Calculated properties

Pb5SSeTe3 in I4mm, -0.8% uniaxial strain along [001]; GFN1-xTB (tight binding); V/N: 28 Å³/atom